formula & case & theory & remark & result \\
\hline
amorphous InGaZnO4 of low density (4.75 g/cm³) & O atom (neighbours Ga at 1.92 Å (which has 3 O), Zn at 2.09 Å (4 O), In at 2.22 Å (4 O), In at 2.25 Å (5 O); 2.49 Å from the defect) at an O vacancy holding one H (charge +1; as H on metal; the missing O was bonded to 2 In and 1 Ga; nearest metals Ga at 1.7 Å, In at 2.0 Å, In at 2.4 Å, Ga at 3.3 Å and Zn at 3.8 Å) & r2SCAN & not checked against measurements; a learned potential made the glass; without the cell's charged background, about 0.2 eV higher per unit of positive charge; with the core hole its sign may differ & initial-state O 1s core-level binding energy shift relative to the O average in the defect-free film 0.86 eV; initial-state O 1s core-level binding energy shift relative to the same atom in the defect-free structure 0.74 eV \\
amorphous phase of In-Ga-Zn-O with 2:1:2 cation stoichiometry & O atom (bonded to 2 In and 2 Zn; 3.11 Å from the defect) at interstitial H (charge -1; as a hydroxyl; nearest metals Zn at 2.4 Å, Zn at 2.4 Å, Zn at 2.6 Å, In at 2.9 Å and In at 3.0 Å) & r2SCAN & not checked against measurements; a learned potential made the glass; it may ionize in a larger cell; metals trap two of the electrons, and in HSE06 such forms are almost never as stable as charge +1; includes a lasting rearrangement of the glass; without the cell's charged background, about 0.2 eV higher per unit of positive charge; with the core hole its sign may differ & initial-state O 1s core-level binding energy shift relative to the O average in the defect-free film -0.03 eV; initial-state O 1s core-level binding energy shift relative to the same atom in the defect-free structure -0.07 eV \\
amorphous phase of In-Ga-Zn-O with 1:2:1 cation stoichiometry & O vacancy holding one H (charge +1) & r2SCAN & not checked against measurements; a learned potential made the glass; without the cell's charged background, about 0.2 eV higher per unit of positive charge; with the core hole its sign may differ; some sites include a lasting rearrangement of the glass & initial-state O 1s core-electron binding energy shift (ΔCEBE) from the same atoms in the defect-free host, averaged over O within 4 Å of the defect, mean of 12 sites sampled 0.08 eV; minimum over 12 defect sites of the mean initial-state O 1s core-level binding-energy shift of O atoms within 4 Å of the defect, relative to the same atoms without the defect -0.10 eV; initial-state O 1s binding energy shift (averaged over O atoms within 4 Å of the defect, relative to the same atoms in the defect-free structure, maximum of 12 sites) 0.21 eV \\